Compound & Symmetry & Case & Theory & Result \\
\hline
monoclinic Y(CN$_2$)F & P2$_1$/m, no. 11 & Zr replacing Y (Zr$_\text{Y}$) & r2SCAN with HSE06 band edges & unpaired electron count at charge +1 0.00; unpaired electron count at charge 0 1; unpaired electron count at charge -1 0.00 \\
alpha-Fe$_2$O$_3$(0001) surface & R-3c, no. 167 & outermost layer Fe, subsurface 3 O & r2SCAN+U & E − E$_{VBM}$ of occupied surface states 0.23 eV; E$_{CBM}$ − E$_{SS}$ (lowest unoccupied surface state) 0.44 eV; directionally averaged tensile surface stress -2.2 N/m \\
CaTe3O8 & C2/c & Te vacancy, site 8f at 0.22 0.09 0.86 & HSE & transition level (2-/4-) above E$_v$ 1.79 eV; transition level (2-/4-) below E$_c$ 1.91 eV \\
tetragonal Fe$_5$SiB$_2$ & I4/mcm, no. 140 & neutral B vacancy (V$_\text{B}$), B-rich & r²SCAN & formation enthalpy 1.17 eV \\